First-principles data

magnesium aluminum selenide (MgAl$_{2}$Se$_{4}$) in I$\bar{4}$2m; TM; hole mass (harmonic mean over directions): 0.965 m_e
Li$_{4}$Sr$_{2}$AsPH$_{2}$ in Amm2; HSE06; hole mass (harmonic mean over directions): 0.411 m_e; energy of mixing from Li2SrAsH and Li2SrPH in the Cmcm structure: 1.553 meV/atom
Te2As2S in R-3m, sheet, 2 layers; MS-PBEl; hole mass (harmonic mean over directions): 0.252 m_e
Ge4SSe3 in Cmc21, sheet, 1 layer; LDA; hole mass (harmonic mean over directions): 0.243 m_e
Al$_{4}$GaN$_{3}$As$_{2}$ in P1; LDA (remark: doubtful); hole mass (harmonic mean over directions): 1.490 m_e
BaGa$_{2}$O$_{4}$ (barium gallate) in Fd$\bar{3}$m; PBEsol+D3; hole mass (harmonic mean over directions): 1.803 m_e
Cd3Zn3S2TeSe3 in Pm; r2SCAN; hole mass (harmonic mean over directions): 0.283 m_e; energy of mixing from Cd3Zn3S2Se4 and Cd3Zn3S2Te4 in the Pm structure: -10.18 meV/atom
tantalum vanadium oxide (Ta$_{2}$VO$_{6}$) in C2/m; rev-vdW-DF2+U+SOC (remark: doubtful); hole mass (harmonic mean over directions): 4.814 m_e
magnesium cadmium chloride (MgCd$_{2}$Cl$_{6}$) in C2/m, 2D sheet, 2L; rVV10; hole mass (harmonic mean over directions): 2.966 m_e
Si$_{2}$Sb$_{2}$Te$_{3}$S$_{3}$ in P1; PBEsol+D3(BJ); hole mass (harmonic mean over directions): 0.570 m_e
Bi$_{3}$Sb$_{3}$S$_{2}$Te$_{7}$ in P1, 2D sheet, 2L; r²SCAN+D4; hole mass (harmonic mean over directions): 0.758 m_e
Pb$_{3}$CdSSe$_{3}$ in Imm2; rVV10; hole mass (harmonic mean over directions): 0.235 m_e
PbGe2F6 in C2/m; r²SCAN+rVV10; hole mass (harmonic mean over directions): 1.411 m_e
lanthanum lead iodide (La$_{2}$PbI$_{2}$) in P$\bar{3}$m1, 2D sheet, 3L; HISS+SOC (remark: doubtful: the gap is so narrow that the bands may be inverted); hole mass (harmonic mean over directions): 0.341 m_e
Sr$_{2}$AgSbO$_{6}$ in I4/m; PBEsol; hole mass (harmonic mean over directions): 1.490 m_e; elastic constant C11: 203.9 GPa; elastic constant C12: 111.9 GPa; elastic constant C13: 79.21 GPa; elastic constant C33: 167.7 GPa; elastic constant C44: -4.11 GPa
copper mercury aluminum sulfide (CuHg$_{2}$AlS$_{4}$) in I$\bar{4}$; PBEsol (remark: doubtful: the gap is so narrow that the bands may be inverted); hole mass (harmonic mean over directions): 0.150 m_e
In2TeSe in P63mc, sheet, 1 layer; r²SCAN+D3(BJ); hole mass (harmonic mean over directions): 0.239 m_e
BeMgGe$_{2}$N$_{4}$ in Ama2; HSE06; hole mass (harmonic mean over directions): 0.891 m_e
InGa3Al4Sb7As in P1; r2SCAN; hole mass (harmonic mean over directions): 0.126 m_e; energy of mixing from InGa3Al4As8 and InGa3Al4Sb8 in the C2 structure: 9.454 meV/atom
NbVO5 in P21/m; r²SCAN+D3(BJ); hole mass (harmonic mean over directions): 2.128 m_e
strontium palladium fluoride (SrPdF$_{6}$) in R$\bar{3}$m; PBEsol (remark: doubtful); hole mass (harmonic mean over directions): 4.870 m_e
MgZn2SSe2 in I-4m2; r²SCAN-L; hole mass (harmonic mean over directions): 0.415 m_e
MgCu$_{2}$SiTeS$_{3}$ in Pmn2$_{1}$; r2SCAN (remark: doubtful); hole mass (harmonic mean over directions): 0.840 m_e
thallium indium iodide (Tl$_{3}$In$_{2}$I$_{5}$) in C2/m; LDA (remark: doubtful); hole mass (harmonic mean over directions): 0.384 m_e
Sr$_{5}$Ta$_{2}$Sb$_{2}$O$_{15}$ in P3m1; PBEsol; hole mass (harmonic mean over directions): 1.602 m_e
rhombohedral barium titanate; N12 (remark: doubtful); hole mass (harmonic mean over directions): 1.642 m_e
Bi$_{2}$SeS$_{3}$ in Cm; LDA; hole mass (harmonic mean over directions): 0.286 m_e
MgBeHg6S8 in F-43m; r2SCAN; hole mass (harmonic mean over directions): 0.298 m_e; energy of mixing from BeHg3S4 and MgHg3S4 in the P-43m structure: 15.51 meV/atom
GaAlNP in Pmc2$_{1}$; r²SCAN+D3(BJ)-ATM; hole mass (harmonic mean over directions): 0.472 m_e
ZnGeSbP in I212121; HSE06; hole mass (harmonic mean over directions): 0.138 m_e; energy of mixing from ZnGeP2 and ZnGeSb2 in the I-42d structure: 68.82 meV/atom
MgSnSi$_{2}$O$_{6}$ in R3, 2D sheet, 3L; r²SCAN+rVV10 (remark: doubtful); hole mass (harmonic mean over directions): 8.468 m_e
Cr$_{2}$CuAgSbS$_{6}$ in C2; PBEsol; hole mass (harmonic mean over directions): 0.715 m_e; shear modulus (Hill average): 14.91 GPa; Young's modulus (Hill average): 41.23 GPa; highest zone-centre vibration of the computed cell: 415.9 cm⁻¹; largest spin moment on one atom: 2.510 μB; energy of mixing from Cr2Ag2SbS6 and Cr2Cu2SbS6 in the C2/m structure: 7.448 meV/atom